TaSi2 (P6222), S migration by the interstitial mechanism, at rest S takes a site of Si and pushes that atom out, in the slowest direction, within the (001) plane by PBEsol + harmonic transition-state theory on rescaled r²SCAN geometries and vibrations (remark: not checked against measurements; one saddle of the network is mostly a move of host atoms, with an assumed prefactor; most of the impurity would be trapped at vacancies, so a measured diffusivity would be lower; reaching this path from the most stable site may cost more) → log10 of the diffusion coefficient in m²/s at 100 °C -16.7, log10 of the diffusion coefficient in m²/s at 400 °C -12.3, log10 of the diffusion coefficient in m²/s at 800 °C -10.4, activation energy for diffusion from the Arrhenius slope at 400 °C 0.70 eV, log₁₀[D₀/(m² s⁻¹)] at 400 °C -7.1
gas-phase silylation Cu(iPr-amd) + Si2Cl6 → Cu(SiCl3) + SiCl3N(C(CH3)(NCH(CH3)2))(CH(CH3)2), iPr-amd: N,N'-diisopropylacetamidinate by ωB97M-V//ωB97X-D3(BJ) (remark: not checked against measurements) → heat of reaction ΔH at 298 K -107.0 kJ/mol, Gibbs free energy change for the reaction at 100 °C and 1 bar -103.9 kJ/mol, Gibbs free energy change for the reaction at 200 °C and 1 bar -103.9 kJ/mol, Gibbs free energy change for the reaction at 300 °C and 1 bar -104.1 kJ/mol, Gibbs free energy change for the reaction at 400 °C and 1 bar -104.3 kJ/mol